DFT results

r2SCAN+rVV10 on r2SCAN geometries predicts that cleavage through a sheet of Zn on Al sites in the (10-10) plane of AlN in P63mc (wurtzite structure, 1.62 Zn per nm² or 1 per 4 primitive cells of the plane, neutral cell, cut between atomic planes 1.79 Å apart, with Al and N outermost on both sides) (remark: not checked against measurements) has a W_sep(with Zn) − W_sep(pure) per Zn atom for rigid cleavage of -1.69 eV, a maximum traction under rigid separation (estimated at the r2SCAN peak-traction opening) of 42.9 GPa and a peak traction change Δσ_max/σ_max,0 relative to the pure crystal (estimated at the r²SCAN peak opening) of -5.4 %. RPBE on rescaled r2SCAN geometries gives brittle cleavage along a (111) sheet of Zn solutes occupying Ir lattice sites in Ir (iridium) in Fm-3m, cubic (Zn coverage 3.91 atoms nm⁻² or 1 per 4 primitive 1×1 cells, no net cell charge, cleavage through a 2.22 Å interlayer gap) (remark: not checked against measurements) a W_sep(with Zn) − W_sep(pure) per Zn atom for rigid cleavage of -0.22 eV, a maximum traction under rigid separation (estimated at the r2SCAN peak-traction opening) of 34.6 GPa and a peak traction change Δσ_max/σ_max,0 relative to the pure crystal (estimated at the r²SCAN peak opening) of -7.1 %.